DFT results

β-Si3N4(0001) with NH2 and NH coverages of 6.0 and 6.0 nm⁻², etch step (*N)2(*NH)Si(CH3) + HF(g) → (*N)2(*NH)SiF + CH4(g) (HF replacing CH3), 1.50 nm² cell / transition-state theory on rev-vdW-DF2//r²SCAN+rVV10 (remark: r2SCAN+rVV10 missed its lab check on barriers; a higher saddle may lie on the way) / decadic logarithm of the barrier-crossing frequency per vacant site in s⁻¹ from the gas at 1 Torr and 250 °C -8.7 / decadic logarithm of the barrier-crossing frequency per vacant site in s⁻¹ from the gas at 1 Torr and 600 °C -3.9 / common logarithm of the rate coefficient in s⁻¹ for crossing the barrier from the adsorbed state at 25 °C -19.6 / common logarithm of the rate coefficient in s⁻¹ for crossing the barrier from the adsorbed state at 250 °C -5.4 / common logarithm of the rate coefficient in s⁻¹ for crossing the barrier from the adsorbed state at 600 °C 2.1
extra Fe atom in fluorosilicate glass (SiOF) with 7% F, charge +3, Fermi level at mid-gap, mean over cells' lowest sites / PBEsol on r²SCAN geometries (remark: not checked against measurements; the glass is a bond-switching model) / solution energy relative to bulk Fe 8.74 eV / solution energy relative to a free Fe atom 3.08 eV
(0001) slab in vacuum with 7 cation layers cleaved from bulk wurtzite GaN (space group P6_3mc), 2×2 cell, with 3 × (OH⁻ added on the positive face and H⁺ added on the negative face), doped with 1 Al for Ga per 35 Å² cell, dopants in the outermost cation layer at the polarization's negative face / PBEsol on r²SCAN+rVV10 geometries (remark: not checked against measurements) / solution energy (taking up wurtzite AlN and giving off wurtzite GaN) 0.050 eV per Al
aqueous cleavage of the Sn-O bond of Sn(CH3)(OH)2-OSn(OH)2CH3 (a cluster model of a tin-oxo resist) by HO2⁻ (keeping its O-O bond), 3 further explicit waters, etchant at 1 mol/L, a path on which the metal first binds the new group / r²SCAN-D4/SMD//B3LYP-D4 (remark: this method missed its lab check; a lower path may exist; the metal has fewer neighbors than in many solids, so may react far more easily than its film; the metal may hold too few waters; ωB97M-V's barriers on metals are below measured ones; forms with a further bridge, which can be much lower, were left out) / overall free-energy barrier ΔG‡ (25 °C, largest climb from the reactants or any earlier minimum) 24.2 kJ/mol / log10 of the Eyring rate constant per bond (s⁻¹) at 25 °C and 1 M etchant 8.6